CsKAgBiBr6 (F-43m), +2.25% biaxial strain in the (110) plane by PET-MAD-S 1.6 (machine-learned potential) => energy relative to the unstrained cell 1.735 meV/atom, mean in-plane stress, positive in tension 0.513 GPa
EuAl2Si2 (P-3m1) by DFT (PBE) (remark: doubtful) => density of states within about 0.2 eV of the Fermi level 0.633 states/eV per atom, spin polarisation near the Fermi level 76.93 %
CuPt-ordered InGaP₂, [0001] axis strained by +1.5%, remaining dimensions unchanged by PW91 => mean electron effective mass 0.05 electron masses [observed: InGaP2 (partially ordered, R3m): electron mass = 0.08 m_e (film, from linear shift of interface free-electron to acceptor line in GaAs/InGaP2 heterostructure, magneto-photoluminescence)]
MgPbSSe (R3m) by PET-OMAD-S (machine-learned potential) => shear modulus (Hill average) 30.88 GPa, Young's modulus (Hill average) 78.80 GPa, elastic constant C11 92.82 GPa, elastic constant C12 36.61 GPa, elastic constant C13 42.48 GPa, elastic constant C33 99.48 GPa
TaNb3C4 (Pmmm), -1.5% uniaxial strain along [001] by r2SCAN meta-GGA => longest distance from Nb to its first shell of neighbours 2.245 Å, mean transverse strain 0.384 %
rhombohedral NaY₂FeO₆ (R-3) by r2SCAN meta-GGA => formation energy -2.7 eV per atom
cubic potassium hexachlorostannate(IV) by MS2 (remark: doubtful) => hole mass (harmonic mean over directions) 1.439 m_e
orthorhombic WRe₃O₁₂ (Pmm2) by WC (remark: doubtful) => density of states within about 0.4 eV of the Fermi level 0.352 states/eV per atom
hexagonal Hf₃Ti₆Os₄Co (P6₃/mmc) by DFT (PBE) => volume 17 Å³ per atom
monoclinic SnGe₇Se₅Te₃ (Pm), (001) in-plane biaxial strain of +4.5%, no out-of-plane cell relaxation by rev-vdW-DF2 => calculated band gap 0.7 eV
monoclinic ScAlN₂ (C2/m), -1% [001] uniaxial strain by DFT (PBEsol) => longest distance from N to its first shell of neighbours 2.224 Å, mean transverse strain 0.202 %
MgSnO2 (P4mm), at 2 GPa by r2SCAN+rVV10 => lowest optical phonon at the zone centre (negative if imaginary) 213.1 cm⁻¹
orthorhombic Li₄TeSeO₈ (Amm2), (001) plane strained biaxially by +1.5% by DFT (PBEsol) => lattice constant a 6.368 Å, lattice constant b 5.927 Å, lattice constant c 8.630 Å, density 3.695 g/cm³, mean distance to the nearest neighbour 1.813 Å, shortest distance from Se to its first shell of neighbours 1.666 Å
Mg3SnSe2Te2 (Pmmm), +2.25% uniaxial strain along [001] by DFT (PBE) => volume 26 Å³ per atom
monoclinic CSi₂O₆ (C2) by DFT (PBEsol) => static dielectric constant 6
MoReS4, sheet by LDA (VWN) => density of states within about 0.2 eV of the Fermi level 0.478 states/eV per atom
monoclinic Pb₂CoTeO₆ (P2₁/c) by PBE+U => net magnetic moment 0.0 μB per atom
zinc-blende GaSb (F-43m), at 4 GPa by PBE+D3(BJ) => volume 27 Å³ per atom
orthorhombic HfTi₄N₅ (Immm), under 16 GPa pressure by RPBE => density of states within about 0.2 eV of the Fermi level 0.383 states/eV per atom
tetragonal WCrO₆ (P4/mmm) by PET-MAD-S 1.6 (machine-learned potential) => volume 13 Å³ per atom
monoclinic TiSn₃S₄Se₄ (Cm), -3% [100] uniaxial strain by r2SCAN meta-GGA => energy relative to the unstrained cell 4.984 meV/atom, uniaxial stress, positive in tension -2.092 GPa
rhombohedral In₅Sb₄Bi (R3m), +2.25% [0001] uniaxial strain by DFT (PBEsol) => mean transverse strain -0.514 %
trigonal Al₂AsSb (P3m1) by PBE+D4 => volume 26 Å³ per atom
tetragonal CrSi₂ (chromium disilicide) (I4/mmm) by DFT (PBE) => formation energy -0.4 eV per atom [observed: CrSi2 (P6222): formation enthalpy = -23.1 kcal/mol (298 K)]